DFT results

Task: estimate the GGA-PBEsol result for BaSrHf₂O₆ (space group R3, No. 146) (+1.5% [0001]/[112̄0] shear strain).
Answer: energy relative to the unstrained cell 0.456 meV/atom and shear stress 0.645 GPa

Q: What does PET-OMAD-S (machine-learned potential) give for MoZn₂Al (space group P4/mmm, No. 123) (+3% [100]/[001] shear strain)?
A: The energy relative to the unstrained cell is 4.131 meV/atom and the shear stress is 3.118 GPa.

Q: What does GGA-PBEsol give for CdIn2GeSbAs3 (space group Cm) (+0.75% uniaxial strain along [010])?
A: The energy relative to the unstrained cell is 0.324 meV/atom and the uniaxial stress, positive in tension is 0.492 GPa.

Q: What does GFN1-xTB (tight binding) give for anatase TiO2 (space group I41/amd) (-0.75% uniaxial strain along [100])?
A: The energy relative to the unstrained cell is 0.173 meV/atom and the uniaxial stress, positive in tension is -0.633 GPa.

Task: estimate the r²SCAN+D3(BJ) result for Hf2SnS2Se4 (space group P3m1) (+1% uniaxial strain along [11-20]).
Answer: energy relative to the unstrained cell 0.912 meV/atom and uniaxial stress, positive in tension 1.180 GPa

Q: What does WC give for MgZnSe2 (space group P-4m2) (+0.75% biaxial strain in the (001) plane)?
A: The energy relative to the unstrained cell is 0.471 meV/atom and the mean in-plane stress, positive in tension is 0.410 GPa.

Task: estimate the LDA result for SiGe (space group Imm2) (-0.8% biaxial strain in the (001) plane).
Answer: energy relative to the unstrained cell 1.412 meV/atom and mean in-plane stress, positive in tension -1.247 GPa

Task: estimate the PET-OMat-S (machine-learned potential) result for Rb₃K₃TeS₂Se₃ (space group R3, No. 146) (+1.5% [11̄00] uniaxial strain, lateral dimensions fixed).
Answer: energy relative to the unstrained cell 0.697 meV/atom and uniaxial stress, positive in tension 0.387 GPa